According to DFT-PBEsol, TiSiN (space group I-4m2) has an E_f of -0.70 eV atom⁻¹.
According to DFT-PBEsol, In2ScAlN4 (space group I-4m2) has an E_f of -0.66 eV atom⁻¹.